harmonic transition-state theory on r2SCAN+rVV10//rev-vdW-DF2 gives the step TaCl* → Ta* + Cl* on the Si-terminated TaSi2(10-12) surface with a Si precoverage of 15.7 nm⁻² (in-plane cell area 1.53 nm²) (remark: the same calculation in rev-vdW-DF2 missed its lab check on clean surfaces' barriers; an adsorbed state may be short-lived; the layer has a lower arrangement that the search missed; the surface itself rearranges; the layer rearranges into a higher form than its reference, and a lower one may exist; the layer is metastable; only an estimate, as no saddle converged) a log10 of the forward rate constant in s⁻¹ (200 °C) of 0.5, a log10 of the forward rate constant in s⁻¹ (300 °C) of 2.6 and a log10 of the forward rate constant in s⁻¹ (400 °C) of 4.0. harmonic transition-state theory on RPBE//rev-vdW-DF2 predicts that the reaction MoO2I2* → MoO2I* + I* on Mo(321) precovered with 5.4 Si per nm² (1.11 nm² cell) (remark: it may split as it lands; may be too fast, as any rise to the separated fragments isn't counted) has a log10 of the forward rate constant in s⁻¹ (200 °C) of 9.1, a log10 of the forward rate constant in s⁻¹ (300 °C) of 9.7 and a log10 of the forward rate constant in s⁻¹ (400 °C) of 10.1. harmonic transition-state theory on r2SCAN+rVV10//rev-vdW-DF2 predicts that N2H4* → 2 NH2* on Ir(211) with 1.6 EtCp/nm² preadsorbed (in-plane cell area 1.82 nm²) (remark: the same calculation in rev-vdW-DF2 missed its lab check on clean surfaces' barriers) has a log10 of the forward rate constant in s⁻¹ (200 °C) of 11.1, a log10 of the forward rate constant in s⁻¹ (300 °C) of 11.5, a log10 of the forward rate constant in s⁻¹ (400 °C) of 11.7 and a log10 of the backward rate constant in s⁻¹ (300 °C, per site at unit coverages) of -12.1. harmonic transition-state theory on RPBE//rev-vdW-DF2 gives the reaction Ni(CH2CHCH2)(Cp)* → Ni(CH2CCH2)(Cp)* + H* on Si-terminated NiSi2(111) precovered with 2.6 N(CH3)2 per nm² (in-plane cell area 1.15 nm²) (remark: may be too fast, as any rise to the separated fragments isn't counted; the reactant is unbound in this method, so this means little) a log10 of the forward rate constant in s⁻¹ (200 °C) of -1.8, a log10 of the forward rate constant in s⁻¹ (300 °C) of 1.0 and a log10 of the forward rate constant in s⁻¹ (400 °C) of 3.0. harmonic transition-state theory on optB88-vdW//rev-vdW-DF2 gives the splitting of surface-bound SiHCl3 into surface-bound SiHCl2 and Cl on the Co/Si-terminated (100) face of CoSi already carrying 4.3 PF3 adsorbates per square nanometer (in-plane cell area 1.17 nm²) (remark: the same calculation in rev-vdW-DF2 missed its lab check on clean surfaces' barriers; an adsorbed state may be short-lived; the saddle has no imaginary mode on a rigid slab; an earlier saddle may be higher) a log10 of the forward rate constant in s⁻¹ (200 °C) of -3.5, a log10 of the forward rate constant in s⁻¹ (300 °C) of -0.9 and a log10 of the forward rate constant in s⁻¹ (400 °C) of 0.9. harmonic transition-state theory on rev-vdW-DF2 predicts that the reaction Hf(N(CH3)2)CpN* + H* → HfCpN* + HN(CH3)2* on Hf/N-terminated HfN(100) (remark: this method missed its lab check on barriers; the saddle is only one stage's, and another may be higher; DFT didn't follow the whole path) has a log10 of the forward rate constant in s⁻¹ (200 °C, per site at unit coverages) of -10.2, a log10 of the forward rate constant in s⁻¹ (300 °C, per site at unit coverages) of -5.9, a log10 of the forward rate constant in s⁻¹ (400 °C, per site at unit coverages) of -2.9 and a log10 of the backward rate constant in s⁻¹ (300 °C, per site at unit coverages) of 7.0. harmonic transition-state theory on r2SCAN+rVV10//rev-vdW-DF2 predicts that the reaction Ru(EtCp)(dmpd)* → Ru(EtCp)* + dmpd* on Ru(10-15) (dmpd: 2,4-dimethylpentadienyl) (remark: the same calculation in rev-vdW-DF2 missed its lab check on barriers) has a log10 of the forward rate constant in s⁻¹ (200 °C) of 10.5, a log10 of the forward rate constant in s⁻¹ (300 °C) of 10.9 and a log10 of the forward rate constant in s⁻¹ (400 °C) of 11.3. harmonic transition-state theory on RPBE//rev-vdW-DF2 predicts that the reaction Rh(cyclo[CH2CHCHCHCHCH])(EtCp)* → Rh(EtCp)* + cyclo[CH2CHCHCHCHCH]* on Rh(111) (remark: an adsorbate's ring lies on the surface, and has nearly left its metal; an earlier saddle may be higher) has a log10 of the forward rate constant in s⁻¹ (200 °C) of 7.5, a log10 of the forward rate constant in s⁻¹ (300 °C) of 8.4 and a log10 of the forward rate constant in s⁻¹ (400 °C) of 9.1.